{"formula": "NiCoGeSi", "sg": "Pmm2, orthorhombic", "xc": "GGA-PBEsol", "softest optical mode frequency at q = 0 (negative if unstable) [cm-1]": 147.3}
{"formula": "Pb2WReO6", "sg": "Fm-3m", "xc": "CHGNet 0.3.0 (machine-learned potential)", "softest optical mode frequency at q = 0 (negative if unstable) [cm-1]": -170.7}
{"formula": "Sn4PbSe5", "sg": "I4/mmm, tetragonal", "xc": "PET-OMat-S (machine-learned potential)", "softest optical mode frequency at q = 0 (negative if unstable) [cm-1]": -41.70}
{"formula": "delafossite LuAgO2", "sg": "R-3m", "case": "+1.5% uniaxial strain along [11-20], other dimensions held", "xc": "PET-OMat-S (machine-learned potential)", "softest optical mode frequency at q = 0 (negative if unstable) [cm-1]": 74.84}
{"formula": "RhCuAl4", "sg": "P4/mmm", "xc": "PET-OMat-S (machine-learned potential)", "softest optical mode frequency at q = 0 (negative if unstable) [cm-1]": 91.82}
{"formula": "Zn5HgSTe5", "sg": "P3m1, trigonal", "xc": "Stillinger-Weber (force field)", "softest optical mode frequency at q = 0 (negative if unstable) [cm-1]": 26.44}
{"formula": "YbPd2Pb2", "sg": "I4/mmm", "xc": "r²SCAN", "softest optical mode frequency at q = 0 (negative if unstable) [cm-1]": -60.34}
{"formula": "NaSb", "sg": "P4/mmm", "case": "on the lattice of NaPb", "xc": "GGA-PBE", "softest optical mode frequency at q = 0 (negative if unstable) [cm-1]": 90.70}